Simulation summary

- beta-Ga2O3 (space group C2/m), N on O's site next to S on O's site, charge 0, spin 1/2, on the O site with 3 Ga at a mean 1.91 Å and the O site with 3 Ga at a mean 1.87 Å, about C1 symmetry, nucleus: Ga with 4 O at 1.83 to 1.86 Å, 3.29 Å from the atom with the most spin: HSE06 (remark: this charge is never the stable one) N↑ − N↓ in the atom's Voronoi cell -0.001 electrons, spin-up minus spin-down p occupation in the atom's PAW sphere -0.001 electrons
- Zn+Zr co-substituted rocksalt Al$_{0.75}$Sc$_{0.25}$N (cation-site fractions: 4.17% Zn, 4.17% Zr), relaxed lattice parameters and positions (zero stress), one Al$_{32}$Sc$_{12}$Zr$_2$Zn$_2$N$_{48}$ SQS, no configurational averaging: HSE06 on r2SCAN+rVV10 geometries (remark: not checked against measurements) VBO vs. wurtzite phase, anion-site alignment 0.75 eV, ΔE$_c$ relative to wurtzite (anion-aligned) -0.50 eV
- cleavage of the In–N bond by HCl in water for the InCl$_2$(H$_2$O)-NHIn(OH)$_2$(H$_2$O) cluster model of InN, 3 more waters included explicitly, 1 mol dm⁻³ etchant with its components already associated, metal first takes up the new ligand: r2SCAN-D4/SMD//B3LYP-D4 (remark: this method missed its lab check; the metal has fewer neighbors than in many solids, so may react far more easily than its film; the metal may hold too few waters; ωB97M-V's barriers on metals are below measured ones; forms with a further bridge, which can be much lower, were left out) free energy of activation ΔG$_{act}$ (25 °C, max. rise from reactants or any prior minimum) 60.1 kJ/mol, per-bond log10 TST rate (rate in s⁻¹) for 1 M preassociated etchant at T = 25 °C 2.3
- 4H-SiC (space group P63mc), P on C's site next to interstitial C, on the hexagonal site of C, net spin 0 μB at charge +1 and 1 μB at charge 0: r2SCAN (remark: may be a broken-symmetry spin state; it has rearranged away from the named sites) mass-weighted lattice relaxation ΔQ between the +1 and 0 charge states 4.37 amu^½ Å, ΔR$_{max}$ between charge states +1 and 0 0.52 Å
- monoclinic zirconium(IV) oxide (space group P2$_1$/c, monoclinic), Pt$_{\mathrm{Zr}}$ center, charge +2, spin 1, about C1 symmetry, nucleus: Zr with 7 O at 2.05 to 2.28 Å, 3.72 Å from the atom with the most spin: PBEsol on HSE06 geometries (remark: hardly checked against measurements for such a metal; a lower, rearranged state exists; the isotropic part is numerically unsure by about 3 MHz; the isotropic part lacks core polarization) ⁹¹Zr isotropic hyperfine coupling constant -5.15 MHz
- Ru(0001), with a quarter layer of O in hcp hollows (2×2), band of the antisymmetric In-C stretch of CH3 bonded to In (one mode per cell) at the reacting site after the step InMe3 → InMe2* + Me*, 1.0 nm² cell: PBEsol (remark: such values missed their lab check in r2SCAN+rVV10; another conformer than in r2SCAN+rVV10; the product may have lower forms) harmonic frequency 543 cm⁻¹
- amorphous In-Ga oxide (In:Ga = 2:1), O atom (bonded to 2 In and 1 Ga; to 2 In and 2 Ga without the defect; 2.13 Å from the defect) at an O vacancy holding one H (charge +1; as H on metal; the missing O was bonded to 3 In and 1 Ga; nearest metals In at 2.2 Å, In at 2.2 Å, In at 2.2 Å, Ga at 2.3 Å and Ga at 4.0 Å): r2SCAN (remark: not checked against measurements; a learned potential made the glass; without the cell's charged background, about 0.2 eV higher per unit of positive charge; with the core hole its sign may differ) initial-state chemical shift of the O 1s binding energy from its mean in the defect-free film 0.01 eV, O 1s binding energy shift without final-state effects, relative to the same atom in the absence of the defect -0.08 eV
- Al(N(CH$_3$)$_2$)Cl* → Al(N(CH$_3$)$_2$)* + Cl* on Al-terminated Ni$_2$Al$_3$(10-11): rev-vdW-DF2 (remark: this method puts whole depositions too far uphill) reaction energy at infinite separation of the adsorbed species 0.01 eV